DFT results

GGA-PBE predicts that Au3SrGe (space group P4mm, No. 99) has a magnetic moment per atom of 0.00 μ_B/atom.
HSE predicts that KClF (space group I4/mmm, No. 139) has a magnetic moment per atom of 0.00 μ_B/atom.
r²SCAN predicts that Zn3NiY4 (space group Im-3m, No. 229) has a magnetic moment per atom of 0.00 μ_B/atom.
r²SCAN gives Mo3ZnMgN5 (space group P3m1, No. 156) a magnetic moment per atom of 0.00 μ_B/atom.
r²SCAN gives TcCePN (space group P4/nmm, No. 129) a magnetic moment per atom of 0.08 μ_B/atom.
r2SCAN+rVV10 gives TlCa4NaN2 (space group P-6m2, No. 187) a magnetic moment per atom of 0.00 μ_B/atom.
GGA-PBE predicts that SnLa2Te (space group R-3m, No. 166) has a magnetic moment per atom of 0.00 μ_B/atom.
r2SCAN+rVV10 predicts that KBiI4O12 (space group Cc, No. 9) has a magnetic moment per atom of 0.00 μ_B/atom.
GGA-PBE predicts that LiNa2Sb (space group P63/mmc, No. 194) has a magnetic moment per atom of 0.00 μ_B/atom.
r2SCAN+rVV10 gives hydrogen chloride (space group P213, No. 198) a magnetic moment per atom of 0.00 μ_B/atom.
r²SCAN predicts that AlBeIr (space group P4/nmm, No. 129) has a magnetic moment per atom of 0.00 μ_B/atom.
GGA-PBEsol predicts that Y2LiSi2 (space group P4/mbm, No. 127) has a magnetic moment per atom of 0.00 μ_B/atom.